amorphous In57Mg30Al13 oxide
functional: r2SCAN
remark: a learned potential made the glass
static k value: 13.5

amorphous Si65Ba30B5 oxynitride with 62% N
functional: r2SCAN with HSE06's shift
remark: a learned potential made the glass
calculated Tauc gap: 4.11 eV
refractive index at 633 nm: 1.899

amorphous 80.2La<sub>2</sub>O<sub>3</sub>-19.8SiO<sub>2</sub> (mol%)
functional: r2SCAN with HSE06's shift
remark: a learned potential made the glass
calculated Tauc gap: 5.01 eV
refractive index at 633 nm: 2.035

a-Ge<sub>5</sub>Se<sub>95</sub>
functional: r2SCAN
remark: a learned potential made the glass
static k value: 8.29

a-As<sub>41</sub>Ag<sub>5</sub>Se<sub>54</sub>
functional: r2SCAN with HSE06's shift
remark: a learned potential made the glass
refractive index at 1550 nm: 3.090

amorphous 48.1Al<sub>2</sub>O<sub>3</sub>–35.6ZrO<sub>2</sub>–16.3SiO<sub>2</sub> (mol%)
functional: r2SCAN
remark: a learned potential made the glass
static k value: 11.4

amorphous 64.9HfO<sub>2</sub>–24.3Sc<sub>2</sub>O<sub>3</sub>–10.8La<sub>2</sub>O<sub>3</sub> (mol%)
functional: r2SCAN
remark: a learned potential made the glass
static k value: 23.8

a-Sb<sub>28</sub>Ge<sub>27</sub>Se<sub>39</sub>Te<sub>6</sub>
functional: r2SCAN
remark: a learned potential made the glass
static k value: 29.0

amorphous 50In<sub>2</sub>O<sub>3</sub>–41.3SiO<sub>2</sub>–8.7Al<sub>2</sub>O<sub>3</sub> (mol%)
functional: r2SCAN+rVV10
remark: a learned potential made the glass
material density: 5.325 g/cm^3
Young's modulus E: 99.7 GPa
average cation coordination number: 5.08
avg. bond length: 2.017 Å
formation energy per atom: -2.27 eV/atom

amorphous Si66B27Ba7 oxynitride with 19% N
functional: r2SCAN
remark: a learned potential made the glass
static k value: 5.28

amorphous Al39Hf37Mg24 oxide
functional: r2SCAN
remark: a learned potential made the glass
static k value: 13.4

amorphous Sn34Ga33In33 oxide
functional: r2SCAN+rVV10
remark: a learned potential made the glass
material density: 6.331 g/cm^3
Young's modulus E: 121 GPa
average cation coordination number: 5.36
avg. bond length: 2.050 Å
formation energy per atom: -1.84 eV/atom

a-C<sub>45</sub>B<sub>34</sub>N<sub>21</sub> (3.289 g/cm3)
functional: r2SCAN+rVV10
remark: a learned potential made the glass
Young's modulus E: 663 GPa
average coordination number: 3.95
avg. bond length: 1.550 Å
formation energy per atom: 0.105 eV/atom
p: 30 GPa

amorphous Ge40Ga29Te31
functional: r2SCAN+rVV10
remark: a learned potential made the glass
material density: 5.386 g/cm^3
Young's modulus E: 55.0 GPa
average coordination number: 3.63
avg. bond length: 2.580 Å
formation energy per atom: -0.0503 eV/atom

a-Ge<sub>22</sub>Si<sub>8</sub>Te<sub>63</sub>Se<sub>7</sub>
functional: r2SCAN
remark: a learned potential made the glass
static k value: 17.7

amorphous 74.9HfO<sub>2</sub>–22.6SiO<sub>2</sub>–2.6Ta<sub>2</sub>O<sub>5</sub> (mol%)
functional: r2SCAN+rVV10
remark: a learned potential made the glass
material density: 7.807 g/cm^3
Young's modulus E: 137 GPa
average cation coordination number: 5.80
avg. bond length: 2.030 Å
formation energy per atom: -3.50 eV/atom

a-Ge<sub>22</sub>Se<sub>42.9</sub>S<sub>35.1</sub>
functional: HSE06
remark: a learned potential made the glass
calculated electronic gap not counting tail states: 2.71 eV

a-Ge<sub>21</sub>Sb<sub>11</sub>Se<sub>68</sub>
functional: r2SCAN with HSE06's shift
remark: a learned potential made the glass
refractive index at 1550 nm: 2.628

amorphous 17HfO<sub>2</sub>-83TeO<sub>2</sub> (mol%)
functional: r2SCAN
remark: a learned potential made the glass
static k value: 21.1

amorphous Ti78Nb13Ta9 oxide
functional: r2SCAN with HSE06's shift
remark: a learned potential made the glass
calculated Tauc gap: 4.06 eV
refractive index at 633 nm: 2.391

amorphous 49.5SnO<sub>2</sub>–28.6ZnO–9.9In<sub>2</sub>O<sub>3</sub>–12.1HfO<sub>2</sub> (mol%)
functional: r2SCAN+rVV10
remark: a learned potential made the glass
material density: 6.892 g/cm^3
Young's modulus E: 121 GPa
average cation coordination number: 5.55
avg. bond length: 2.079 Å
formation energy per atom: -1.97 eV/atom

a-Si<sub>0.55</sub>Ca<sub>0.45</sub>O<sub>0.547</sub>N<sub>0.669</sub>
functional: r2SCAN with HSE06's shift
remark: a learned potential made the glass
calculated Tauc gap: 4.37 eV
refractive index at 633 nm: 1.891

amorphous Al₂₈.₉La₇.₆Hf₃.₆O₅₅.₇N₄.₂
functional: r2SCAN
remark: a learned potential made the glass
static k value: 13.0

a-Sb<sub>22</sub>As<sub>18</sub>Se<sub>60</sub>
functional: r2SCAN+rVV10
remark: a learned potential made the glass
material density: 4.895 g/cm^3
Young's modulus E: 16.8 GPa
average coordination number: 2.49
avg. bond length: 2.550 Å
formation energy per atom: -0.118 eV/atom